Calculated properties

cubic NaClO$_{3}$ by r²SCAN -> electronic permittivity 2.32, ionic permittivity 2.77, refractive index 1.52, birefringence 0.000, reflectance below the gap 0.043, electronic polarisability 5.11 Å³ per formula unit; vs experiment: electronic permittivity 2.26 (square of refractive index, labelled sodium D line), refractive index 1.515
BaZn(CO$_{3}$)F$_{2}$ (P6$_{3}$/m) by HSE06 -> electronic permittivity 2.69, refractive index 1.64, birefringence 0.099, reflectance below the gap 0.059, electronic polarisability 8.62 Å³ per formula unit
CsFeBr$_{4}$ (Pnma) by HSE06 -> electronic permittivity 3.16, refractive index 1.78, birefringence 0.005, reflectance below the gap 0.078, electronic polarisability 22.0 Å³ per formula unit
MgTiTeO6 (P-31c) by r²SCAN -> electronic permittivity 4.20, ionic permittivity 12.0, refractive index 2.05, birefringence 0.368, reflectance below the gap 0.118, electronic polarisability 12.4 Å³ per formula unit
LiRuF$_{6}$ (R-3) by HSE06 -> electronic permittivity 2.47, refractive index 1.57, birefringence 0.003, reflectance below the gap 0.050, electronic polarisability 7.74 Å³ per formula unit
FeTiTaO$_{6}$ (P4$_{2}$nm) by r2SCAN+U and HSE06 -> electronic permittivity 5.55, ionic permittivity 51.4, refractive index 2.36, birefringence 0.142, reflectance below the gap 0.163, electronic polarisability 14.1 Å³ per formula unit
Sr$_{2}$ZnAsP (Cmc2$_{1}$) by r2SCAN and r2SCAN+rVV10 -> electronic permittivity 8.61, ionic permittivity 8.75, refractive index 2.93, birefringence 0.081, reflectance below the gap 0.242, electronic polarisability 22.1 Å³ per formula unit
SrCa(SO$_{4}$)$_{2}$ (P-3m1) by r²SCAN (remark: has imaginary modes) -> electronic permittivity 2.40, refractive index 1.55, birefringence 0.014, reflectance below the gap 0.047, electronic polarisability 13.5 Å³ per formula unit, highest polar longitudinal frequency 1226 cm-1
MgGaVO4 (P4122) by r2SCAN+U and HSE06 -> electronic permittivity 3.83, ionic permittivity 5.86, refractive index 1.96, birefringence 0.044, reflectance below the gap 0.105, electronic polarisability 8.35 Å³ per formula unit
rhombohedral K$_{2}$Sn$_{2}$O$_{3}$ (R-3m) by r²SCAN (remark: has imaginary modes) -> electronic permittivity 4.63, refractive index 2.15, birefringence 0.208, reflectance below the gap 0.133, electronic polarisability 19.5 Å³ per formula unit, highest polar longitudinal frequency 756 cm-1
InVTe2O8 (P21/c) by HSE06 -> electronic permittivity 4.22, refractive index 2.06, birefringence 0.176, reflectance below the gap 0.119, electronic polarisability 20.6 Å³ per formula unit
beta-C$_{2}$H$_{2}$CaO$_{4}$ by HSE06 -> electronic permittivity 2.36, refractive index 1.53, birefringence 0.027, reflectance below the gap 0.044, electronic polarisability 7.64 Å³ per formula unit
K4(CO3)2·3H2O (C2/c) by r2SCAN and r2SCAN+rVV10 -> electronic permittivity 2.29, ionic permittivity 4.09, refractive index 1.51, birefringence 0.036, reflectance below the gap 0.042, electronic polarisability 17.3 Å³ per formula unit; vs experiment: refractive index 1.482 (monoclinic, at 589 nm, middle principal value)
kieserite-type MgSeO$_{4}$·H$_{2}$O (C2/c) by HSE06 -> electronic permittivity 2.52, refractive index 1.59, birefringence 0.073, reflectance below the gap 0.052, electronic polarisability 7.76 Å³ per formula unit
BaMgO$_{2}$ (Cmcm) by r²SCAN -> electronic permittivity 3.60, ionic permittivity 12.4, refractive index 1.90, birefringence 0.020, reflectance below the gap 0.096, electronic polarisability 6.97 Å³ per formula unit
K$_{2}$ZrSi$_{3}$O$_{9}$ (P6$_{3}$/m) by r²SCAN -> electronic permittivity 2.71, ionic permittivity 6.29, refractive index 1.65, birefringence 0.044, reflectance below the gap 0.060, electronic polarisability 18.4 Å³ per formula unit; vs experiment: refractive index 1.627 (wadeite, single crystal, at 589 nm, in the basal plane, natural mineral, minor Ti and Na); K2ZrSi3O9 (wadeite, P-6): size of the birefringence 0.03 (at 589 nm)